reaction of F⁻(aq) with the low-k SiOCH model cluster Si(OSiH3)(CH3)2-OSiH3 that breaks the Si–O bond, 3 additional explicit H₂O, etchant at 1 mol L⁻¹, associative reaction path
functional: ωB97M-V/SMD//B3LYP-D4
remark: this method missed its lab check
E_elec(RC) rel. to isolated reactants: -31.1 kJ mol⁻¹
Eel(adduct intermediate) − Eel(separated reactants): -13.9 kJ mol⁻¹
electronic energy of TS2 (Si-O bond cleavage) relative to the separated reactants: 5.4 kJ mol⁻¹
electronic energy ΔE of the product complex referenced to the free reactants: -5.3 kJ mol⁻¹

Si–N bond cleavage by aqueous HF2⁻ in the silicon nitride cluster model SiF3-NHSiH3, 2 additional explicit H₂O, etchant at 1 mol L⁻¹, associative reaction path
functional: ωB97M-V/SMD//B3LYP-D4
remark: this method missed its lab check
E_elec(RC) rel. to isolated reactants: -28.9 kJ mol⁻¹
electronic energy ΔE of transition state 1 (hydrogen transfer and Si–F bond formation) referenced to the free reactants: -28.9 kJ mol⁻¹
ΔEel (separated reactants → INT1 adduct): -84.4 kJ mol⁻¹
electronic energy of TS2 (H transfer) relative to the separated reactants: -63.4 kJ mol⁻¹
ΔEel(separated reactants → adduct IM2): -62.5 kJ mol⁻¹
third-transition-state electronic energy relative to separated reactants, Si-O bond making with H transfer: -69.9 kJ mol⁻¹

cleavage of the Sn–O bond of SnF3–OSi(OH)3, a molecular model of tin silicate, by H2O2 in aqueous solution with retention of the O–O linkage, 3 extra explicit H2O, [etchant] = 1 M, incoming ligand coordinates to the metal first
functional: ωB97M-V/SMD//B3LYP-D4
remark: this method missed its lab check; includes the metal's uptake of water; the metal may hold too few waters; forms with a further bridge, which can be much lower, were left out
E_elec(RC) rel. to isolated reactants: -194.9 kJ mol⁻¹
ΔE_elec of TS1 (Sn-O formation) vs. separated reactants: -141.2 kJ mol⁻¹
relative electronic energy of IM1 with the bond uncleaved and a new non-water group on the metal center (separated reactants as zero): -173.4 kJ mol⁻¹
electronic energy ΔE of the second TS (transfer of 2 H) measured from the separated reactants: -146.0 kJ mol⁻¹
ΔE_elec (separated reactants → Int2, bond intact, new metal-bound group other than H2O): -163.4 kJ mol⁻¹
third-step (Sn–O bond scission) transition-state electronic energy relative to the reactants at infinite separation: -122.9 kJ mol⁻¹

wet-etch step in which HF in water breaks the Cd-Te bond of the CdTe cluster model Cd(OH)(H2O)2-TeH, 3 extra explicit H2O, [etchant] = 1 M, incoming ligand coordinates to the metal first
functional: ωB97M-V/SMD//B3LYP-D4
remark: this method missed its lab check; a structure keeps a stray imaginary mode; includes the metal's uptake of water; the metal may hold too few waters
E_elec(RC) rel. to isolated reactants: -120.6 kJ mol⁻¹
ΔE_elec of TS1 (Cd-F formation) vs. separated reactants: -103.4 kJ mol⁻¹
ΔEel of the intermediate vs. separated reactants (scissile bond intact, new non-aqua ligand on the metal): -116.1 kJ mol⁻¹
electronic energy of the second transition state relative to the separated reactants (Cd-O forms and Cd-Te breaks): -47.1 kJ/mol
electronic energy ΔE of the product complex referenced to the free reactants: -54.5 kJ mol⁻¹

NH4⁺-assisted cleavage by F⁻ of the Si–N bond in a Si(CH2SiH3)(OH)2-NHSiH3 cluster representing SiCN in water, associative reaction path, 1 M etchant as a preformed complex, 3 added explicit waters
functional: ωB97M-V/SMD//B3LYP-D4
remark: this method missed its lab check
E_elec(RC) rel. to isolated reactants: -54.1 kJ mol⁻¹
ΔE_elec of TS1 (Si-F formation) vs. separated reactants: -25.5 kJ mol⁻¹
ΔEel (separated reactants → INT1 adduct): -41.5 kJ mol⁻¹
electronic energy of TS2 (H transfer) relative to the separated reactants: -10.7 kJ mol⁻¹
ΔEel(separated reactants → adduct IM2): -48.2 kJ mol⁻¹
ΔE(TS3, H transfer) relative to isolated reactants: -31.9 kJ mol⁻¹

Si–O bond scission by water in the aqueous phase for silicon oxynitride modeled as the Si(OH)3-OSi(NH2)3 cluster, in neat water with 3 additional explicit waters, associative route
functional: ωB97M-V/SMD//B3LYP-D4
remark: this method missed its lab check
E_elec(RC) rel. to isolated reactants: -59.8 kJ mol⁻¹
ΔE_elec of TS1 (Si-O formation) vs. separated reactants: -5.8 kJ mol⁻¹
ΔEel (separated reactants → INT1 adduct): -9.8 kJ mol⁻¹
electronic energy ΔE of the second TS (transfer of 2 H) measured from the separated reactants: 16.7 kJ mol⁻¹
ΔEel(separated reactants → adduct IM2): -30.3 kJ mol⁻¹
third-step (Si–O bond scission) transition-state electronic energy relative to the reactants at infinite separation: -8.1 kJ mol⁻¹

aqueous cleavage of the Sn-O bond of Sn(OH)3-OZn(OH)(H2O)2 (a cluster model of an oxide of In, Ga, Zn or Sn, such as IGZO or ITO) by H2O2 (keeping its O-O bond), 3 extra explicit H2O, [etchant] = 1 M, incoming ligand coordinates to the metal first
functional: ωB97M-V/SMD//B3LYP-D4
remark: this method missed its lab check; includes the metal's uptake of water; the metal may hold too few waters; forms with a further bridge, which can be much lower, were left out
E_elec(RC) rel. to isolated reactants: -175.3 kJ mol⁻¹
ΔE_elec of TS1 (Sn-O formation) vs. separated reactants: -133.6 kJ mol⁻¹
relative electronic energy of IM1 with the bond uncleaved and a new non-water group on the metal center (separated reactants as zero): -151.4 kJ mol⁻¹
electronic energy ΔE of the second TS (transfer of 2 H) measured from the separated reactants: -123.2 kJ mol⁻¹
ΔE_elec (separated reactants → Int2, bond intact, new metal-bound group other than H2O): -172.9 kJ mol⁻¹
third-step (Sn–O bond scission) transition-state electronic energy relative to the reactants at infinite separation: -123.7 kJ mol⁻¹

Ga-O hydrolysis step in acidic wet etching of Ga2O3 (modeled by the Ga(OH)2(H2O)-OGa(OH)2(H2O) cluster) with aqueous H3O⁺, microsolvated by 3 additional H2O, c(etchant) = 1 mol/L, bond hydrolysis
functional: ωB97M-V/SMD//B3LYP-D4
remark: this method missed its lab check; includes the metal's uptake of water; the metal may hold too few waters; forms with a further bridge, which can be much lower, were left out
E_elec(RC) rel. to isolated reactants: -118.8 kJ mol⁻¹
Eel(TS) − ΣE_el(isolated reactants) for Ga–O cleavage: -76.2 kJ mol⁻¹
electronic energy ΔE of the product complex referenced to the free reactants: -97.8 kJ mol⁻¹

aqueous Si-N scission of Si(NHSiH3)F2-NHSiH3 (SiN cluster model) by 2 HF, associative reaction path, 1 M etchant as a preformed complex, 3 added explicit waters
functional: ωB97M-V/SMD//B3LYP-D4
remark: this method missed its lab check
E_elec(RC) rel. to isolated reactants: -24.1 kJ mol⁻¹
electronic energy ΔE of transition state 1 (hydrogen transfer and Si–F bond formation) referenced to the free reactants: -15.9 kJ mol⁻¹
ΔEel (separated reactants → INT1 adduct): -55.2 kJ mol⁻¹
electronic energy of TS2 (H transfer) relative to the separated reactants: -48.9 kJ mol⁻¹
ΔEel(separated reactants → adduct IM2): -78.4 kJ mol⁻¹
ΔE(TS3, H transfer) relative to isolated reactants: -55.2 kJ mol⁻¹

the aqueous cleavage of the Si-N bond of Si(NHSiH3)2(NH2)-NHSiH3 (a cluster model of silicon nitride) by HF with HCl, 3 further explicit waters, etchant at 1 mol/L, its parts already together, associative path
functional: ωB97M-V/SMD//B3LYP-D4
remark: this method missed its lab check
E_elec(RC) rel. to isolated reactants: -99.5 kJ mol⁻¹
electronic energy ΔE of transition state 1 (hydrogen transfer and Si–F bond formation) referenced to the free reactants: -89.4 kJ mol⁻¹
ΔEel (separated reactants → INT1 adduct): -143.7 kJ mol⁻¹
electronic energy of TS2 (H transfer) relative to the separated reactants: -129.6 kJ mol⁻¹
ΔEel(separated reactants → adduct IM2): -168.7 kJ mol⁻¹
electronic energy of the third intermediate (an adduct) with respect to the isolated reactants: -168.1 kJ mol⁻¹

cleavage of the Si–H bond in SiH2(OH)-H by aqueous HF, 3 additional explicit H₂O, etchant at 1 mol L⁻¹, associative reaction path
functional: ωB97M-V/SMD//B3LYP-D4
remark: this method missed its lab check
E_elec(RC) rel. to isolated reactants: -22.4 kJ mol⁻¹
TS1 electronic energy relative to infinitely separated reactants (Si-F bond forming, 2 H transfers): 3.5 kJ mol⁻¹
Eel(adduct intermediate) − Eel(separated reactants): 1.3 kJ mol⁻¹
second-transition-state electronic energy ΔE measured from the isolated reactants (Si–H bond scission accompanied by H transfer): 22.4 kJ mol⁻¹
electronic energy ΔE of the product complex referenced to the free reactants: -103.7 kJ mol⁻¹